Computed values

compound & space group & case & method & mean atomic volume [Å³ per atom] \\
\hline
scandium oxyiodide & C2/m & -2% biaxial strain in the (100) plane & rVV10 & 22 \\
CN₃Ti₂Zr₂ & R3m & +1.2% uniaxial strain along [0001] & DFT-r2SCAN & 11 \\